[r2SCAN+U] tetragonal BaFeO2 (P42/mmc): net spin moment = 0.00 μB/atom
[DFT-r2SCAN] orthorhombic Ni4YZn (Cmmm): net spin moment = 0.00 μB/atom
[r2SCAN+rVV10] CuBe2GaTe4 (Pmn21): net spin moment = 0.00 μB/atom
[DFT-r2SCAN] cubic CO3Sc4 (Pm-3m): net spin moment = 0.00 μB/atom
[r2SCAN+rVV10] In7GaS8 (Pm): net spin moment = 0.00 μB/atom
[DFT-r2SCAN] orthorhombic BHfPt (Pmmm): net spin moment = 0.00 μB/atom
[DFT-r2SCAN] hexagonal MnOs3Y2 (P63/mmc): net spin moment = 0.00 μB/atom
[r2SCAN+rVV10] monoclinic AsCo2Sn (P21/c) (remark: the magnetic order is undecided): net spin moment = 0.00 μB/atom